Computed values

Formula & Symmetry & Case & Functional & Remark & Result \\
\hline
gaseous Pt(OH)(acac) & - & name: (acetylacetonato)(hydroxo)platinum & binary-encounter-Bethe (BEB) theory on Hartree-Fock orbitals with an ωB97M-V threshold & not checked against measurements & peak electron-impact total ionization cross section (TICS) 21.1 Å²; electron energy at the peak of the ionisation cross section 85 eV \\
unpassivated diamond (100) 2×1 with symmetric dimers & - & surface C atom (bonded to 3 C, and to O of the adsorbate; 0.1 Å above the adsorbate-free surface's top heavy atom) beside intact adsorbed acetic acid, θ = 0.99 nm⁻² & PBEsol ΔSCF on r²SCAN+rVV10 geometries & a lower magnetic state wasn't used; at best metastable, as a reacted form is lower & C 1s BE (vs. E$_{vac}$ of the adsorbate-free surface, one-point calibration to experiment) 291.64 eV; ΔE$_{B}$(C 1s) relative to the substrate line 0.58 eV \\
cubic GaP & - & P$_\text{Ga}$ center, charge 0, C3v symmetry, atom: the defect's P, with 3 P as neighbours & r²SCAN & - & Einstein frequency along the stiffest axis (all other atoms fixed) 353 cm-1; Einstein-oscillator wavenumber ν̃_E for one atom vibrating along its second-stiffest axis in an otherwise rigid lattice 353 cm-1; lowest principal Einstein frequency of the atom with the rest of the lattice held fixed 212 cm-1 \\
In on Si's site near the interface of amorphous SiO2 on amorphous InGaZnO4 (model 2) & - & 0.3 Å into the amorphous SiO2 from interface 1, at a site bonded to 4 O & HISS & one site in one model; includes a wider rearrangement of the stack; involves a charge at which the stack's own anions bond to each other; not converged with the cell's size; the same calculation in HSE06 missed its lab check & (+1/0) charge transition level above the a-InGaZnO$_{4}$ VBM 0.96 eV \\
adsorbate-free Cu(100) surface & - & ordered monolayer of the alcohol C18H38O (R-OH → RO* + ½ H2, R = octadecyl), surface density 5.26 molecules per nm², 2 in each cell & optB88-vdW on rev-vdW-DF2 geometries & this kind of calculation missed its lab check; such changes were mostly too negative; noisy by about 0.05 eV & work function change upon coating -1.34 eV \\
am-InGaZnO$_{4}$ with a surface OH concentration of 6.9 per nm² & - & C atom (in C6H17N2OZr; bonded to 3 H and N; one of 2 alike) of the adsorbed product of the step O-Zr(NEtMe)3* + H2O → O-Zr(NEtMe)2(OH)* + HNEtMe (earlier: Zr(NEtMe)4 binds at O-H and loses NEtMe as HNEtMe), θ = 0.86 nm⁻² & HSE06 ΔSCF on r²SCAN+rVV10 geometries & not checked against measurements; one small patch, and a learned potential made the glass; the surface is metastable, as it has a lower form; the product may have lower forms & shift in C 1s binding energy from C bonded to 3 H and N in gas-phase Zr(NEtMe)4 (mean over 4 atoms) -0.24 eV \\
hexagonal BN & - & nearest-neighbor Be$_\text{B}$–Si$_\text{B}$ pair, at the measured lattice, charge -1, spin 1/2, about C1 symmetry, nucleus: N with 3 B at 1.44 to 1.45 Å, 3.78 Å from the atom with the most spin & HSE & this charge is never the stable one & ¹⁴N isotropic hyperfine coupling constant 2.41 MHz; dipolar hyperfine coupling T of ¹⁴N (A∥ = A$_{iso}$ + 2T) 0.41 MHz; ¹⁴N quadrupole coupling constant e²qQ/h -0.12 MHz; η 0.18; atomic spin population (Voronoi partitioning) 0.011 electrons; N$_{s}$↑ − N$_{s}$↓ in the atom's PAW sphere 0.001 electrons \\
wurtzite AlN & P6$_{3}$mc & nearest-neighbor Ca$_\text{Al}$–Ca$_\text{Al}$ pair, charge 0, spin 1, about C1 symmetry, nucleus: N with 2 Al at 1.84 to 1.85 Å and 2 Ca at 2.21 to 2.27 Å, with the most spin & r²SCAN on HSE06 geometries & - & ¹⁴N quadrupole coupling constant e²qQ/h 5.42 MHz; atomic spin population (Voronoi partitioning) 0.729 electrons \\
gas-phase protolysis Ru(C2H5)Cp(CO)2 + HBr → RuCpBr(CO)2 + C2H6 & - & - & PW6B95-D3(BJ)//ωB97X-D3(BJ) & the same calculation in ωB97M-V missed its lab check on activation energies & H(TS) − ΣH(isolated starting reactants) at 298 K for step 2 of 2 on the singlet path 31.3 kJ/mol \\
a-In–Ga–Zn–O with cation ratio In:Ga:Zn = 3:1:1 & - & O atom (bonded to 3 In at 2.06 to 2.14 Å), melt-quench model no. 6, without defects & r²SCAN with semicore states & such values missed their lab check; a learned potential made the glass; the sign means little, as η is near 1 & ¹⁷O quadrupolar coupling constant C_Q 3.71 MHz \\
bare Ta(110) slab & - & C atom (in C2H5Zn; bonded to 3 H and C) of reacted ZnEt2 (split into C2H5Zn (on Ta) and C2H5 (on Ta)), θ = 0.81 nm⁻² & r²SCAN on r²SCAN+rVV10 geometries & other products may be lower; a charge-transfer final state, so the main line may lie higher & Bader atomic charge q(C) in the core-hole final state, hole charge counted -1.09 e; increase in the adsorbate's Bader electron population with the core hole (an overestimate of the charge transfer) 0.56 \\
interstitially incorporated Mo in amorphous Al$_{3}$O$_{3}$N & - & E$_{F}$ = E$_{g}$/2 above the VBM & PBEsol on r²SCAN geometries & not checked against measurements; a learned potential made the glass; a higher charge may be more stable & energetically favoured charge state 2 e \\
HfZrO$_{4}$ & Pc & nearest-neighbor W$_\text{Hf}$–H$_\text{i}$ pair, M$_{tot}$ = 2 μ_B at q = +1, M$_{tot}$ = 1 μ_B at q = 0, metastable state at q = +1 & DD-r²SCAN + one-dimensional multiphonon theory with HSE06 coupling & a lower electronic state was found; one vibration describes it poorly; from an extrapolated curve; near or past the s-wave limit, so it only shows fast capture; such values missed their lab check badly, and real capture can be far faster & direct nonradiative multiphonon electron capture cross section at T = 300 K, initial charge state +1 5.4e-13 cm² \\
germanium-doped Hf$_{0.75}$Zr$_{0.25}$O$_{2}$ in the polar Pca2_1 phase, Ge on 6.25% of cation sites & - & stress-free, single Hf$_{23}$Zr$_{7}$Ge$_{2}$O$_{64}$ special quasirandom structure, collective polarization reversal through the Pbcm intermediate with oxygen crossing the cation planes & HSE06 on r²SCAN+rVV10 geometries & not checked against measurements & activation barrier for ferroelectric switching 203.6 meV per formula unit \\
GaSb-I & - & Ta$_\text{Ga}$ center, uncharged, 2 unpaired e⁻ & PBEsol (partly with r²SCAN force constants) + T-matrix and Boltzmann transport & the same calculation in r2SCAN missed its lab check; leaves out scattering by the defect's spin or reorientation; the host's gap nearly or wholly closes in this functional; sensitive to a small gap between the defect's levels & lattice heat conductivity for 1 × 10¹⁷ defects per cubic centimetre at 300 K 29.8 W/mK; lattice thermal conductivity (LTC) with 1 × 10^18 defects/cm^3 at T = 300 K 29.0 W/mK; lattice thermal conductivity κ$_{l}$ (300 K, 1e19 defects/cm³) 24.1 W/mK; κ$_{L}$ at 300 K with 1 × 10²⁰ defects/cm³ 14.2 W/mK; lattice thermal conductivity at 300 K for a defect concentration of 1 × 10²¹ cm⁻³ 5.99 W/mK \\
interstitial H near the interface of nitrided SiO2 on 4H-SiC(11-20) & - & 0.2 Å into the 4H-SiC from interface 1, bonded to 1 N at charge +1, bonded to 1 Si at charge -1 & HSE & one site in one model; this method missed its lab check & +1/-1 CTL referenced to the 4H-SiC VBM 2.63 eV; E$_{C}$ − E(+1/-1) for 4H-SiC 0.50 eV; (+1/-1) charge transition level above the a-SiO$_{2}$ VBM 5.17 eV; E$_{C}$ − E$_{t}$ (+1/-1, a-SiO$_{2}$) 2.31 eV \\
five-coordinate site of GaF$_{3}$(01-12) & - & ligand transfer F* + BCl3 → Cl* + BFCl2, which hands Cl to a top Ga atom (originally bonded to 5 F; already with 2 Cl in place of as many F), 2.01 nm² supercell & rev-vdW-DF2//r²SCAN+rVV10 & r2SCAN+rVV10 missed its lab check on barriers; a higher saddle may lie on the way; other bonds change too & energy barrier from the adsorbed state 1.69 eV; overall barrier height with desorption, max(E$_{j}$ − E$_{i}$) for state j after state i 1.69 eV \\
gaseous TaF4(NHMe) & - & name: tetrafluoro(methylamido)tantalum & binary-encounter-Bethe (BEB) theory on G0W0 levels//ωB97X-D3(BJ) & not checked against measurements & total electron-impact ionization cross section at 12 eV 0.123 Å²; total electron-impact ionization cross section at 15 eV 0.506 Å²; total electron-impact ionization cross section at 20 eV 2.84 Å²; total electron-impact ionization cross section at 30 eV 7.11 Å²; total electron-impact ionization cross section at 50 eV 11.4 Å²; total electron-impact ionization cross section at 70 eV 13.1 Å² \\
wurtzite ZnO & P63mc & N on O's site next to S on O's site, in its lowest form at each charge & HSE & not checked against measurements & trace of the relaxation volume tensor for q = +1, E$_{F}$ at the VBM 15.6 Å^3; trace of the relaxation volume tensor for q = +1, E$_{F}$ at the CBM 18.1 Å^3; strain derivative of the defect formation energy, dE_f/dε, for biaxial tension in the (001) plane, q = +1, E$_{F}$ at the VBM -82 meV/%; lowest slope of formation energy vs. tensile strain among defect orientations, uniaxial stress along [100], charge +1, Fermi level at the valence band maximum -90 meV/%; max. dE_f/dε over orientations (uniaxial stress ∥ [100], tensile ε > 0, q = +1, E$_{F}$ = E$_{VBM}$) 65 meV/% \\
OH-covered monoclinic HfO$_{2}$(-111) (2.3 terminal OH nm⁻², 2.3 bridging OH nm⁻²) & - & band of the antisymmetric deformation of CH3 bonded to C (mixed with the scissor of CH2 bonded to two C; 2 modes per cell) at the reacting site after the step O-H* + Si(nPr)Cl3 → O-Si(nPr)Cl2* + HCl, 1.3 nm² surface cell & r²SCAN+rVV10 & not checked against measurements; the product may have lower forms & absolute IR intensity A per cell (E-field perpendicular to the surface) 0.8 km/mol \\
GaN & F-43m & under (111)[11-2] shear, all other stress components relaxed & r²SCAN & on a k-mesh that may miss the band edges & theoretical bandgap under a shear strain of 17.5% 1.75 eV; theoretical bandgap under a shear strain of 21% 1.70 eV; theoretical bandgap under a shear strain of 24.5% 1.66 eV; theoretical bandgap under a shear strain of 28% 1.62 eV; theoretical bandgap under a shear strain of 31.5% 1.58 eV; theoretical bandgap under a shear strain of 35% 1.54 eV \\
Cl on O's site in amorphous Ga-Zn oxide (Ga:Zn = 1:2) & - & at an O site originally bonded to Ga at 1.83 Å, Ga at 1.85 Å, Zn at 1.99 Å & DD-PBE0 & a learned potential made the glass; not checked against measurements; one site in one model; includes a lasting rearrangement of the glass & Fermi level, counted upwards from the conduction band minimum, at which the ion takes two electrons and parts into a neutral O vacancy and a distant ion (charge +1) -0.33 eV \\
unpassivated, adsorbate-free Ge(001) surface, 2×1 & - & reaction Si3H8(g) → SiH(SiH3)2* + H* (dissociative adsorption; SiH(SiH3)2 goes to the Sn atom and H to the Ge atom) at the two atoms of one dimer (bare Ge and bare Sn), 2.56 nm² supercell & RPBE//r²SCAN+rVV10 & not checked against measurements & adsorption energy prior to reaction, negative for binding 0.27 eV; E(product, best site found) − E(separated reactants) -0.40 eV \\
iodine transfer to the surface (SiH$_{2}$I$_{2}$* → SiH$_{2}$I* + I*) on tetragonal MoSi$_{2}$(112) with Si termination and an initial I adatom density of 5.6 nm⁻² & - & supercell area of 1.24 nm² & harmonic transition-state theory on RPBE//rev-vdW-DF2 & the surface itself rearranges; the layer rearranges into a higher form than its reference, and a lower one may exist; an adsorbed state may be short-lived; the barrier may be far too high, as the path may not begin at the reactant's lowest pose; the search may have missed a lower arrangement of the layer & log₁₀(k_−1/s⁻¹), reverse step, per site with θ = 1 for each reacting adsorbate, T = 300 °C 9.0 \\
a-SiO$_{2}$ surface with an areal OH density of 4.1 × 10¹⁴ cm⁻² & - & reaction (O)2Si(SiCl3)Cl* + H2O → (O)2Si(SiCl3)(OH)* + HCl (co-reactant's ligand exchange; following O-H* + Si2Cl6 → O-Si(SiCl3)Cl2* + HCl and then O-H* + O-Si(SiCl3)Cl2* → (O)2Si(SiCl3)Cl* + HCl; the grafted Si is bonded to two O of the surface; SiCl3 = trichlorosilyl), cell area 1.45 nm² & HSE06-D3(BJ)//r²SCAN+rVV10 with a CCSD(T) cluster correction & r2SCAN+rVV10 missed its lab check on barriers; a higher saddle may lie on the way; one patch of a glass that a learned potential made & reaction barrier with respect to the adsorbed initial state 0.91 eV; transition-state energy relative to the separated reactants 0.42 eV; reverse activation energy relative to the adsorbed products 0.89 eV \\
near-interface Si dangling bond with two Si and one Ge back-bonds at SiO$_{2}$ on Si-strained Si$_{0.5}$Ge$_{0.5}$(001) & - & 0.8 Å into the Si0.5Ge0.5 from interface 2, total charge 0, reaction: Si• + H2 → Si-H + H & r²SCAN+rVV10 & one path at one site in one model; the same calculation in HSE06 missed its lab check & reaction energy for infinitely separated reactants and products 1.24 eV \\
RuAl & Pm-3m & Bi on Al's site & optB86b-vdW on r²SCAN geometries & not checked against measurements & solution energy of Bi relative to bulk Bi and bulk Al 2.87 eV \\
Mo & Im-3m & Cu-Cl pair (Cu on Mo's site and Cl on Mo's site), 108-site supercell, pair separation 2.60 Å, ideal site separation 2.73 Å, 1 common host neighbor & r²SCAN & this method missed its lab check on indium's pairs in Cu and Ag & pair binding energy (positive when binding is favorable) 0.264 eV \\
the reaction SiHCl3* → SiCl3* + H* on Ni/Si-terminated NiSi(010) (axes b < a < c) & - & - & optB88-vdW//rev-vdW-DF2 & not checked against measurements & reaction energy at infinite separation of the adsorbed species -0.56 eV \\
reaction SiH$_{2}$I$_{2}$* → SiH$_{2}$I* + I* on Si-terminated PtSi(011) (axes b < a < c) precovered with 5.1 F per nm² & - & supercell area of 1.58 nm² & harmonic transition-state theory on RPBE//rev-vdW-DF2 & the barrier may be too high, as the path starts above the reactants' lowest state; the surface itself rearranges; the layer rearranges into a higher form than its reference, and a lower one may exist & log₁₀(k_−1/s⁻¹), reverse step, per site with θ = 1 for each reacting adsorbate, T = 300 °C 9.7; decadic logarithm of the reactive sticking coefficient at 300 °C in the absence of blocking by the layer -19.9 \\
rocksalt MgO & - & Ag$_\text{Mg}$ center, charge +2, spin 1/2, about D4h symmetry, nucleus: Ag with 6 O at 2.02 to 2.17 Å, part of the defect and with the most spin & r²SCAN on HSE06 geometries & transition-metal guests' couplings missed their lab check; the orbital term is left out, and may be large & ¹⁰⁷Ag dipolar hyperfine coupling T (A$_{∥}$ = a$_{iso}$ + 2T) -21.1 MHz \\
H at an interstitial site in amorphous In-Ti oxide (In:Ti = 5:1 at. ratio) & - & structure 5, 155 atoms per cell, E$_{F}$ = E$_{C}$, μ = ½E(H$_{2}$) & r²SCAN & a learned potential made the glass; the activation energy is too high, to judge by measurements on In-Ga-Zn oxides & ΔE$_{f}$(min) + ΔE$_{m}$(long-range) for charge state +1 0.17 eV \\